PBEsol run on Ba2SrSi6 [P-3m1], +0.75% biaxial strain in the (10-10) plane finished: average volume per atom = 24 A^3/atom